Simulation summary

A surface N atom (bonded to 3 H and Si; donating an H bond to N, donating an H bond to O, donating an H bond to S; level with the adsorbate-free surface's top heavy atom) beside reacted MeSO3H (split into CH3O3S (with no bond to the surface) and H (on N)) on NH2- and NH-covered beta-phase Si3N4(0001) (6.0 and 6.0 per nm², respectively) (adsorbed at a surface density of 0.67 × 10¹⁴ per cm²) was studied in PBEsol ΔSCF on r2SCAN+rVV10 geometries (remark: its lab check passed, but had no case like this; other products may be lower), where its N 1s XPS binding energy referred to the vacuum level of the surface before adsorption and calibrated to a single measured peak equals 404.23 eV and its XPS chemical shift of N 1s from the substrate component equals 3.68 eV.